Ca-doped wurtzite ZnS with Ca on 4.17% of cation sites, single-domain, fully relaxed Zn46Ca2S48 supercell, one special quasi-random structure / DFT-PBEsol (remark: not checked against measurements) / piezoelectric coefficient e33 0.28 C m⁻² / piezoelectric coefficient e31 -0.18 C m⁻² / piezoelectric coefficient e15 -0.12 C m⁻² / piezoelectric stress constant e31,f of a clamped thin film -0.28 C m⁻²